DFT results

monoclinic ZrO2 (P21/c), Bi on Zr's site, charge 0, spin 1/2, about C1 symmetry, nucleus: Bi with 7 O at 2.13 to 2.43 Å, part of the defect and with the most spin / DD-PBE0 on HSE06 geometries (remark: this charge is never the stable one; the isotropic part lacks core polarization) / Fermi contact hyperfine coupling of ²⁰⁹Bi: 28815 MHz / b for ²⁰⁹Bi (A∥ = a + 2b): 24.0 MHz
Si (elemental silicon), gold–bismuth defect pair (Au_Si–Bi_Si), charge +1, spin 3/2, about C3v symmetry, nucleus: Bi with 3 Si at 2.62 Å and 1 Au at 2.75 Å, part of the defect, 2.75 Å from the atom with the most spin / HSE06 (remark: the ground state is unsure; the isotropic part lacks core polarization) / Fermi contact hyperfine coupling of ²⁰⁹Bi: 647 MHz / b for ²⁰⁹Bi (A∥ = a + 2b): 87.0 MHz